Simulation summary

Compound & Symmetry & Functional & Holes' deformation potential [eV] \\
\hline
monoclinic ScB$_3$O$_6$ & C2 & strained cells' levels (r²SCAN, without spin-orbit coupling) & 0.7 \\
rhombohedral In$_4$SnS$_8$ & R3m & strained cells' levels (r²SCAN, without spin-orbit coupling) & 1.5 \\